HSE06 predicts that Na$_2$SiO$_3$ (sodium metasilicate) (Cmc2$_1$, #36) has a computed band-gap energy of 5.69 eV.